Compound	Symmetry	Case	Functional	Remark	Result	experiment
ZnCaO2	P3m1, no. 156	(0001) biaxial strain, ε = +1%	DFT-PBEsol	-	volume 11.7 Å³ per atom	-
K2Y2S3O	Pm	-	DFT-PBEsol	-	hole mass (harmonic mean over directions) 0.629 m_e	-
spinel Ga2MgO4	Fd-3m, no. 227	-	HSE06@PBE	-	calculated band gap 4.70 eV	-
MoCo2	Fd-3m	+2.4% biaxial strain in the (001) plane	r2SCAN+rVV10	-	density of states within about 0.2 eV of the Fermi level 0.972 states/eV per atom; spin polarisation near the Fermi level -23.05 %; largest spin moment on one atom 1.813 μB	-
ordered CuIn0.5Al0.5O2	C2/m, no. 12	-	DFT-PBE	-	shear modulus (Hill average) 52.45 GPa; Young's modulus (Hill average) 139.8 GPa; Poisson's ratio (Hill average) 0.332; longitudinal speed of sound in a polycrystal 6.086 km/s; transverse speed of sound in a polycrystal 3.050 km/s	-
AgF2	P42/mnm, no. 136	-	r2SCAN+rVV10	doubtful: it includes the strain energy of another functional's geometry	energy relative to the P21/c structure 15.18 meV/atom	-
W2C	Pbcn, no. 60	uniaxially strained by +1.6% along [001], zero transverse strain	DFT-PBEsol	-	lowest optical phonon at the zone centre (negative if imaginary) 97.81 cm⁻¹	-
VTiC2	R-3m, no. 166	(11-20) biaxial strain, ε = -2%	DFT-PBE	-	strain normal to the (11-20) plane 1.142 %	-
CaGeF4	P4/nmm, no. 129	-	PBE+D3(BJ)	-	mean electron effective mass 0.78 electron masses	-
ordered PtGe0.5Si0.5	Pmn21, no. 31	strained +1.2% in shear between [001] and [100]	DFT-PBEsol	-	mean distance to the nearest neighbour 2.461 Å; shortest distance from Pt to its first shell of neighbours 2.424 Å; longest distance from Pt to its first shell of neighbours 3.053 Å	-
2H-AlN	-	strained +3.6% in shear between [0001] and [1-100]	PW91	-	calculated smallest direct gap 4.015 eV	unstrained AlN (2H, P63mc): band gap = 6.2 eV (300 K)
TiSe	Pnma, no. 62	-	DFT-PBEsol	-	density of states within about 0.2 eV of the Fermi level 0.544 states/eV per atom	-